DFT results

When Ba$_2$Mg$_{12}$Sn$_7$(11$\bar{2}$0) surface (P$\bar{3}$, no. 147) (top layer Mg, then Sn, from the bulk band edges) is calculated with HSE, the ionization potential is 3.60 eV.

We ran r²SCAN on a $\mathrm{V_{Ca}}^{×}$ center in cotunnite-type CaF$_2$ (under calcium-rich conditions) and found that its unrelaxed formation energy is 15.31 eV and its change of net moment is 2 μB.

When LaMn$_2$Si$_2$B(101) surface (P4/mmm, no. 123) (top layer half a plane of MnB, then Si) is calculated with r²SCAN, the work function is 4.24 eV.

When the (100) surface of Ca3InP3 (Pnma) (ending in half a plane of P over Ca, Ca, P, Ca, InP, InP, Ca, P, Ca, Ca and 2 P) is calculated with r²SCAN, the outer atoms move out from slab middle (P) is -0.09 Å.